DFT results

- added oxygen atom in amorphous Ru80P20, one structural model, energetically preferred site, distances to Ru: 1.99, 2.02, 2.03, 2.08 Å: DFT (r2SCAN) (remark: a learned potential made the glass) O Bader charge -0.97 e, rough estimate of the partial volume of oxygen 7.2 Å3, largest shift in a host atom's position (one ruthenium atom) 0.53 Å
- AlN(0001) with three OH and one H2O per four outermost Al atoms, one on each, surface O atom (bonded to 2 H and Al; donating an H bond to Cl, donating an H bond to O; level with the adsorbate-free surface's top heavy atom) beside intact adsorbed AlCl3, adsorbed at an areal density of 1.00/nm²: r²SCAN on r²SCAN+rVV10 geometries (remark: the slab has an unscreened polarization field; the surface is metastable, as it has a lower form; a bond of the surface opens) ground-state q_Bader(O) -1.47 e, QTAIM charge of O in the presence of the core hole, including the hole's charge -0.89 e
- metal-insulator-metal stack (amorphous SiO2, TiN(001) electrodes, O excess of 1.7 atoms/nm²), added O atom (bonded to 1 Si at 1.58 Å and 1 Ti at 1.84 Å with an angle of 134°; 1.8 Å into the amorphous SiO2 from the electrode's outer plane) at interstitial O (1.8 Å into the amorphous SiO2 from the electrode's outer plane) in a stack: DFT (r2SCAN) (remark: one small model of the interface) q_Bader(O) in the ground state -1.43 e, electron gain on the core-hole atom in bands within about 1 eV of the Fermi level -0.01
- α-Al2O3, gallium-magnesium pair (Ga_Al–Mg_Al), charge -1, atom: O with 2 Al at 1.80 to 1.88 Å, 1 Mg at 1.95 Å and 1 Ga at 2.00 Å, 1.9 Å from the defect: DFT (r2SCAN) O Bader charge q (ground state) -1.58 e, change in O Bader charge relative to the perfect crystal 0.10 e